{"formula": "rock-salt NaH", "xc": "DFT (PBEsol)", "shear modulus (Hill average) [GPa]": 20.40, "Young's modulus (Hill average) [GPa]": 47.79, "elastic constant C11 [GPa]": 47.88, "elastic constant C12 [GPa]": 12.40, "elastic constant C44 [GPa]": 22.40, "Poisson's ratio (Hill average)": 0.171}
{"formula": "Al5Co6Ge", "sg": "Cmmm", "xc": "PET-OMat-S (machine-learned potential)", "shear modulus (Hill average) [GPa]": 74.75, "Young's modulus (Hill average) [GPa]": 196.1, "Poisson's ratio (Hill average)": 0.312, "longitudinal speed of sound in a polycrystal [km/s]": 6.404, "transverse speed of sound in a polycrystal [km/s]": 3.350, "elastic Debye temperature [K]": 492.1}
{"formula": "Zn3CdSTe3", "sg": "Amm2", "xc": "Stillinger-Weber (force field)", "shear modulus (Hill average) [GPa]": 24.90, "Young's modulus (Hill average) [GPa]": 65.47, "highest zone-centre vibration of the computed cell [cm⁻¹]": 408.6, "Poisson's ratio (Hill average)": 0.315, "longitudinal speed of sound in a polycrystal [km/s]": 4.100, "transverse speed of sound in a polycrystal [km/s]": 2.131}
{"formula": "Ni2Pd", "sg": "P-3m1", "xc": "MEAM (force field)", "shear modulus (Hill average) [GPa]": 69.49, "Young's modulus (Hill average) [GPa]": 185.6, "elastic constant C11 [GPa]": 314.3, "elastic constant C12 [GPa]": 146.2, "elastic constant C13 [GPa]": 117.2, "elastic constant C33 [GPa]": 301.8}
{"formula": "Sn2Ti2ZrS10", "sg": "C2/m", "xc": "rVV10", "shear modulus (Hill average) [GPa]": 19.45, "Young's modulus (Hill average) [GPa]": 49.53, "Poisson's ratio (Hill average)": 0.273}
{"formula": "Cs3RbAu4O4", "sg": "Imm2", "xc": "HSE06 hybrid DFT", "shear modulus (Hill average) [GPa]": 9.76, "Young's modulus (Hill average) [GPa]": 25.87, "energy of mixing from RbAuO and CsAuO in the I4/mmm structure [meV/atom]": 4.173, "Poisson's ratio (Hill average)": 0.325, "longitudinal speed of sound in a polycrystal [km/s]": 2.343, "transverse speed of sound in a polycrystal [km/s]": 1.192}